{"compound": "Al2CS", "space_group": "I-42d, no. 122", "method": "OFR2", "remark": "doubtful", "hole mass (harmonic mean over directions) [m_e]": 0.503}
{"compound": "zinc gallate", "space_group": "Imma, no. 74", "method": "PBEsol", "remark": "doubtful", "hole mass (harmonic mean over directions) [m_e]": 1.665}
{"compound": "Cd2GeSe4", "space_group": "I-42m, no. 121", "method": "PBEsol", "remark": "doubtful", "hole mass (harmonic mean over directions) [m_e]": 0.301}
{"compound": "LuNa3BrCl5", "space_group": "P1, no. 1", "method": "PBEsol", "hole mass (harmonic mean over directions) [m_e]": 1.953, "shear modulus (Hill average) [GPa]": 9.54, "Young's modulus (Hill average) [GPa]": 24.90, "Poisson's ratio (Hill average)": 0.305, "longitudinal speed of sound in a polycrystal [km/s]": 3.286}
{"compound": "SrH2PbO2Br2", "space_group": "Cm, no. 8", "method": "LAK", "hole mass (harmonic mean over directions) [m_e]": 1.798}
{"compound": "HgSb2Te2Cl2", "space_group": "C2/m, no. 12", "method": "PBEsol", "remark": "doubtful: two programs disagree under PBEsol", "hole mass (harmonic mean over directions) [m_e]": 0.344}
{"compound": "GaYCu2Se4", "space_group": "I-42m, no. 121", "method": "r2SCAN", "hole mass (harmonic mean over directions) [m_e]": 0.709}
{"compound": "LaGaOS2", "space_group": "Pca21", "method": "PBEsol", "hole mass (harmonic mean over directions) [m_e]": 0.623}
{"compound": "NaBeAs", "space_group": "P4/nmm", "method": "mBEEF", "hole mass (harmonic mean over directions) [m_e]": 0.321}
{"compound": "SnPtO4", "space_group": "Cmmm", "method": "r2SCAN", "remark": "doubtful: the gap is so narrow that the bands may be inverted", "hole mass (harmonic mean over directions) [m_e]": 1.539}
{"compound": "In2LaKBr6", "space_group": "R3, no. 146", "method": "r2SCAN", "hole mass (harmonic mean over directions) [m_e]": 1.762}
{"compound": "Ca2SiSe4", "space_group": "Ama2, no. 40", "method": "r2SCAN", "hole mass (harmonic mean over directions) [m_e]": 1.037, "highest zone-centre vibration of the computed cell [cm⁻¹]": 436.7}
{"compound": "Zn5MgS3Se3", "space_group": "P3m1, no. 156", "method": "PBEsol+D3", "hole mass (harmonic mean over directions) [m_e]": 0.373}
{"compound": "Na2InI3", "space_group": "Immm", "method": "PBEsol", "hole mass (harmonic mean over directions) [m_e]": 0.470, "shear modulus (Hill average) [GPa]": 7.52, "Young's modulus (Hill average) [GPa]": 19.68, "Poisson's ratio (Hill average)": 0.308, "longitudinal speed of sound in a polycrystal [km/s]": 2.537}
{"compound": "Al3PO7", "space_group": "R3m", "method": "BEEF-vdW", "hole mass (harmonic mean over directions) [m_e]": 3.029, "shear modulus (Hill average) [GPa]": 86.79, "Young's modulus (Hill average) [GPa]": 222.2, "elastic constant C11 [GPa]": 283.5, "elastic constant C12 [GPa]": 104.8, "elastic constant C13 [GPa]": 106.5}
{"compound": "ScCuTe2", "space_group": "P-421m", "method": "r2SCAN", "hole mass (harmonic mean over directions) [m_e]": 0.269}